Calculated properties

1. Ag2Mn2AsS6 (space group C2/m), non-spin-polarized: hybrid DFT (HSE06) near-Fermi-level density of states (DOS, window half-width ≈ 0.4 eV) 0.235 states/eV per atom
2. MoTi3Si4C8 (space group R3m), under 3 GPa: MS1 near-Fermi-level density of states (DOS, window half-width ≈ 0.4 eV) 0.213 states/eV per atom
3. TiTa2Si3C6 (space group P3m1), under biaxial strain of +2% in the (11-20) plane: hybrid DFT (HSE06) (remark: doubtful: the average over energy may be far from the value at the Fermi level itself, and can even change the other way) near-Fermi-level density of states (DOS, window half-width ≈ 0.4 eV) 0.247 states/eV per atom
4. NiVSi (space group Pnma), under uniaxial strain of +2.4% in the [001] direction, other dimensions fixed: DFT (r2SCAN) near-Fermi-level density of states (DOS, window half-width ≈ 0.4 eV) 0.735 states/eV per atom, strain energy 7.010 meV/atom, σ_uniaxial (tensile > 0) 7.697 GPa
5. TaSe5 (space group Cmcm), under 3 GPa: HISS near-Fermi-level density of states (DOS, window half-width ≈ 0.4 eV) 0.258 states/eV per atom
6. Mo2C (molybdenum hemicarbide) (space group Pnma), keeping the Nb2C lattice: DFT (r2SCAN) near-Fermi-level density of states (DOS, window half-width ≈ 0.4 eV) 0.652 states/eV per atom
7. Ta4Se3S5 (space group Cm), ordered Cm structure with 50% unlike-atom pairs: rev-vdW-DF2 near-Fermi-level density of states (DOS, window half-width ≈ 0.4 eV) 0.462 states/eV per atom
8. Co2Zr2HfSc2 (space group P1), [100] axis strained uniaxially by +2%: DFT (r2SCAN) (remark: doubtful: the average over energy may be far from the value at the Fermi level itself, and can even change the other way) near-Fermi-level density of states (DOS, window half-width ≈ 0.4 eV) 1.073 states/eV per atom